Calculated properties

vanadium dioxide(R)
functional: PBE
average DOS within approximately ±0.2 eV of the Fermi level: 0.461 states/eV per atom
spin polarisation near the Fermi level: 97.64 %
largest atomic spin magnetic moment: 1.179 Bohr magnetons

rock-salt zirconium nitride (001) surface [No. 225], 6.9 Å film
functional: PBE
average DOS within approximately ±0.2 eV of the Fermi level: 0.326 states/eV per atom